First-principles data

* non-crystalline SiO₂ with 4.1 surface OH groups per square nanometer, RuO4 adsorbed on a full inhibitor layer of trimethoxy(phenyl)silane (bound by SiPh(OMe)3 + H* → SiC8H11O2* + CH4O; 2.1 per nm²), 10 Pa gas pressure, 1.45 nm² cell: transition-state theory on HSE06-D3(BJ)//r2SCAN+rVV10 (remark: not checked against measurements; one patch of a glass that a learned potential made; the slab has a lower form; with estimated vibrations) log10 of the equilibrium fractional coverage by the intact molecule at 250 °C, ignoring reactions -7.0
* bare (100) face of TiN, MoO2Cl2 adsorbed on a full inhibitor layer of pyrrole (bound by pyrrole → C4H4N* + ½ H2; 3.9 per nm²), 10 Pa gas pressure, 1.78 nm² cell: transition-state theory on rev-vdW-DF2//r2SCAN+rVV10 (remark: not checked against measurements; the inhibitors move aside, over an unknown barrier; with estimated vibrations) log10 of the equilibrium fractional coverage by the intact molecule at 400 °C, ignoring reactions -3.4
* amorphous WO₃ with 4.1 OH/nm² (model of the native oxide on W), tetrakis(ethylmethylamido)hafnium adsorbed, 10 Pa gas pressure, 1.46 nm² cell: transition-state theory on optB88-vdW//r2SCAN+rVV10 (remark: not checked against measurements; one patch of a glass that a learned potential made) log10 of the equilibrium fractional coverage by the intact molecule at 250 °C, ignoring reactions -0.2
* clean W(110), MoCl5 adsorbed on a full inhibitor layer of hexanethiol (bound by HexSH → C6H13S* + ½ H2; 6.1 per nm²), 10 Pa gas pressure, 1.48 nm² cell: transition-state theory on r2SCAN+rVV10 (remark: not checked against measurements; each molecule is taken to wait as the bound ion; the adsorbed precursor is ionized, so this holds only at about one per cell; with estimated vibrations) log10 of the equilibrium fractional coverage by the intact molecule at 400 °C, ignoring reactions -3.3